First-principles data

Compound  System  Theory  Remark  Result
clean Cu(111)  reaction Mo(NtBu)2(NMe2)2 → C12H29MoN4* + H* (by C-H scission; Mo(NtBu)2(NMe2)2 = bis(tert-butylimido)bis(dimethylamido)molybdenum), 10 Pa gas pressure, 1.48 nm² cell  transition-state theory on rev-vdW-DF2//r2SCAN+rVV10  this method missed its lab check on sticking probabilities  log10 of the forward rate constant from the adsorbed state (s⁻¹) at 250 °C 5.1; log10 of the backward rate constant (s⁻¹) at 250 °C 9.2; lg of the reactive collision probability at the surface at 250 °C -6.2
TiN(100) (clean surface)  reaction [C8H17O3P]H* + MoCl5 → [C8H17O3P]MoCl4* + HCl at a full inhibitor layer of octylphosphonic acid (bound by OctPO3H2 → PC8H18O3* + ½ H2; 5.0 per nm²), less one molecule per cell,, lateral cell area: 1.78 nm²  rev-vdW-DF2//r2SCAN+rVV10  not checked against measurements; an unconfirmed saddle; the adsorbed precursor is ionized, so this holds only at about one per cell  activation barrier from the adsorbed state 1.79 eV
clean Ir(111)  reaction C4H9S* → C4H8 + SH* at a full inhibitor layer of butanethiol (bound by BuSH → C4H9S* + ½ H2; 5.7 per nm²), lateral cell area: 1.59 nm²  transition-state theory on rev-vdW-DF2//r2SCAN+rVV10  r2SCAN+rVV10 missed its lab check on layers' densities and losses; a structure isn't fully relaxed; with estimated vibrations  Arrhenius Ea,fwd at 250 °C 1.48 eV; log10 k_fwd (k_fwd in s⁻¹) at 250 °C -1.0; log10 of the backward rate constant (s⁻¹) at 250 °C 6.7
amorphous MoO3 surface bearing 4.1 OH groups per square nanometer, a model of the native oxide on Mo metal  bis(ethylcyclopentadienyl)ruthenium adsorbed on a full inhibitor layer of 3-hexyne (bound by hexyne + H* → C6H11*; 2.7 per nm²), lateral cell area: 1.46 nm²  transition-state theory on optB88-vdW//r2SCAN+rVV10  not checked against measurements; one patch of a glass that a learned potential made; with estimated vibrations  activation energy for molecular desorption from the Arrhenius equation at 250 °C 0.82 eV; log10 of the molecular desorption rate constant in s⁻¹ at 150 °C 8.5; log10 of the molecular desorption rate constant in s⁻¹ at 250 °C 10.4; log10 of the molecular desorption rate constant in s⁻¹ at 350 °C 11.6
amorphous HfO2 with 6.7 OH per nm²  reaction C2F3O2* + H2O → CF3COOH + OH* at a full inhibitor layer of CF3COOH (bound by CF3COOH + OH* → C2O2F3* + H2O; 4.2 per nm²), 1.19 nm² cell, gas at 10 Pa  transition-state theory on optB88-vdW//r2SCAN+rVV10  r2SCAN+rVV10 missed its lab check on layers' densities and losses; a higher saddle may lie on the way; an upper limit; one patch of a glass that a learned potential made; the loss may only thin the layer  log10 of the net rate per site in s⁻¹ at 150 °C, ignoring competing reactions -6.8; log10 of the net rate per site in s⁻¹ at 250 °C, ignoring competing reactions -3.7; log10 of the net rate per site in s⁻¹ at 350 °C, ignoring competing reactions -2.9; log10 of the net rate per site in s⁻¹ at 450 °C, ignoring competing reactions -2.4
bare W(110)  H2 adsorbed on a full inhibitor layer of methanethiol (bound by MeSH → CH3S* + ½ H2; 8.1 per nm²), 1.48 nm² cell  r2SCAN+rVV10  -  adsorption-induced dipole moment per cell, positive if its positive end points away from the surface 0.01 e Å; work function change ΔΦ on adsorption -0.01 eV; ZPE correction to E_ads 0.05 eV; entropy change on adsorption (harmonic approximation, 250 °C, 1 bar) -75 J/(mol K)
clean Ru(0001)  reaction Al(iBu)3 → C12H26Al* + H* (by C-H scission; Al(iBu)3 = triisobutylaluminium) at a full inhibitor layer of butanethiol (bound by BuSH → C4H9S* + ½ H2; 5.7 per nm²), 10 Pa gas pressure, 1.57 nm² cell  transition-state theory on rev-vdW-DF2//r2SCAN+rVV10  not checked against measurements; from a constrained structure, not a true saddle; the final products' energy is unknown; the inhibitors move aside, over an unknown barrier; with estimated vibrations  log10 of the net rate per site in s⁻¹ at 150 °C, ignoring competing reactions -39.8; log10 of the net rate per site in s⁻¹ at 250 °C, ignoring competing reactions -32.7; log10 of the net rate per site in s⁻¹ at 350 °C, ignoring competing reactions -27.8
β-Si3N4(0001) with 6.0 Cl and 6.0 NH per nm²  reaction Cl* + Hf(NMe2)4 → NMe2* + HfCl(NMe2)3 (Hf(NMe2)4 = tetrakis(dimethylamido)hafnium), 1.50 nm² cell, gas at 10 Pa  transition-state theory on ωB97M-V//r2SCAN+rVV10  not checked against measurements  log10 of the desorption rate constant of the gaseous product in s⁻¹ at 250 °C 12.6
amorphous-like RuO2 layer on Ru(0001) with 3.8 surface OH per nm² (modelling Ru's native oxide)  tetrakis(dimethylamido)hafnium adsorbed on a full inhibitor layer of pyridine (bound by pyridine → pyridine*; 1.9 per nm²), lateral cell area: 1.57 nm²  r2SCAN+rVV10  one patch of a glass that a learned potential made; the reference layer relaxed to a lower form  shortest N–H distance between the molecule and the surface (N in the molecule, H in the surface) 1.82 Å; shortest Hf–O distance between the molecule and the surface (Hf in the molecule, O in the surface) 2.20 Å; h(Hf) of the precursor above the uppermost heavy atom of the unperturbed layer -1.8 Å; net Bader charge on the adsorbed molecule 0.28 e
amorphous SiO2 with 4.1 OH per nm²  reaction O-H* + RuCpEt(CO)2 → O-Ru(C5H5)(CO)2* + C2H6 (RuCpEt(CO)2 = dicarbonyl(cyclopentadienyl)(ethyl)ruthenium) at a full inhibitor layer of bis(dimethylamino)dimethylsilane (bound by SiMe2(NMe2)2 + H* → SiC4H12N* + C2H7N; 2.1 per nm²), less one molecule per cell,, 1.45 nm² cell  r2SCAN+rVV10  one patch of a glass that a learned potential made; the reference layer relaxed to a lower form; the slab has a lower form  length of the reacting H–C bond in the transition-state structure 1.32 Å; length of the reacting Ru–O bond in the transition-state structure 2.97 Å; length of the reacting O–H bond in the transition-state structure 1.40 Å; length of the reacting Ru–C bond in the transition-state structure 2.42 Å
Si(100)-(2×1), with one H on each dimer atom, carrying the product of Mo(PhEt)2 → Mo(PhEt)* + PhEt (with further changes of bonds)  reaction MoH2(PhEt)* + H2 → MoH2(H2)* + PhEt, 10 Pa gas pressure, 1.18 nm² cell  transition-state theory on rev-vdW-DF2//r2SCAN+rVV10  not checked against measurements; a lower path may exist; the precursor's own reaction is doubtful; the products lie above the transition state  Arrhenius activation energy for reaction from the adsorbed state (250 °C) 1.80 eV; log10 of the forward rate constant from the adsorbed state (s⁻¹) at 250 °C -6.0; lg of the reactive collision probability at the surface at 250 °C -23.6
bare Pt(111)  reaction [C2H3O2]* + Ru(tmm)(CO)3 → [C2H3O2]Ru(tmm)(CO)2* + CO (Ru(tmm)(CO)3 = tricarbonyl(trimethylenemethane)ruthenium) at a full inhibitor layer of acetic acid (bound by AcOH → C2H3O2* + ½ H2; 7.2 per nm²), 1.67 nm² cell  rev-vdW-DF2//r2SCAN+rVV10  not checked against measurements  E(adsorbed products) − E(separated reactants) 1.19 eV; reaction energy from the separated reactants to the separated products 1.19 eV
bare cubic TaN(100), distorted  reaction [C2H3O2]* + Ta(NMe2)5 → NMe2* + [C2H3O2]Ta(NMe2)4* (Ta(NMe2)5 = pentakis(dimethylamido)tantalum) at a full inhibitor layer of acetic acid (bound by AcOH → C2H3O2* + ½ H2; 5.2 per nm²), lateral cell area: 1.54 nm²  rev-vdW-DF2//r2SCAN+rVV10  not checked against measurements; a structure isn't fully relaxed; from a constrained structure, not a true saddle; the ideal slab's distortion is peculiar to this cell  apparent barrier (transition state vs. separated reactants) 3.94 eV
(2×1)-reconstructed Si0.5Ge0.5(100) with each dimer atom capped by one Cl  reaction GeCl4 → GeCl3* + Cl* (opening one of the surface's Si-Ge bonds), 10 Pa gas pressure, 1.22 nm² cell  transition-state theory on HSE06-D3(BJ)//r2SCAN+rVV10  r2SCAN+rVV10 missed its lab check on sticking probabilities; a lower path may exist; one random arrangement of the alloy; the product can fall back, so it assumes a further step that takes 1 s  log10 of the net rate per site in s⁻¹ at 150 °C, ignoring competing reactions -30.4; log10 of the net rate per site in s⁻¹ at 250 °C, ignoring competing reactions -24.5; log10 of the net rate per site in s⁻¹ at 350 °C, ignoring competing reactions -20.4; log10 of the net rate per site in s⁻¹ at 450 °C, ignoring competing reactions -18.0
amorphous Al2O3 with 7.2 OH per nm²  reaction O-H* + SiMe2Cl2 → O-SiMe2Cl* + HCl (SiMe2Cl2 = dichlorodimethylsilane), 1.11 nm² cell, gas at 10 Pa  transition-state theory on r2SCAN+rVV10  this method missed its lab check on sticking probabilities; a lower path may exist; an adduct forms first, over the path's highest saddle; one patch of a glass that a learned potential made; the slab has a lower form  lg of the reactive collision probability at the surface at 250 °C -3.8
native oxide of Co metal (wurtzite CoO(0001) model, 5.7 bridging OH groups per nm²)  reaction Ru(EtCp)2 → C14H17Ru* + H* (by C-H scission, and then H2O leaves to the gas; Ru(EtCp)2 = bis(ethylcyclopentadienyl)ruthenium) at a full inhibitor layer of 3-hexyne (bound by hexyne + H* → C6H11*; 2.8 per nm²), less one molecule per cell,, 10 Pa gas pressure, 1.40 nm² cell  transition-state theory on optB88-vdW//r2SCAN+rVV10  not checked against measurements; this method nearly closes the oxide's gap; with estimated vibrations  Arrhenius activation energy for reaction from the adsorbed state (250 °C) 1.33 eV; log10 of the forward rate constant from the adsorbed state (s⁻¹) at 250 °C -0.7; log10 of the backward rate constant (s⁻¹) at 250 °C 9.3; kB T² d ln k_des/dT for the gaseous product at 250 °C 0.87 eV; log10 of the desorption rate constant of the gaseous product in s⁻¹ at 250 °C 8.8; lg of the reactive collision probability at the surface at 250 °C -9.4
clean Mo(110)  reaction Mo(CO)6 → Mo(CO)5* + CO* at a full inhibitor layer of butyltrihydroxysilane (bound by Si(nBu)(OH)3 → SiC4H11O3* + ½ H2; 5.2 per nm²), less one molecule per cell,, lateral cell area: 1.54 nm²  r2SCAN+rVV10  not checked against measurements; from a constrained structure, not a true saddle; the reference layer relaxed to a lower form  apparent barrier (transition state vs. separated reactants) 3.82 eV; activation barrier from the adsorbed state 4.28 eV; transition-state destabilization by the inhibitor (positive if raised), inhibited minus uninhibited surface at their respective best sites 9.13 eV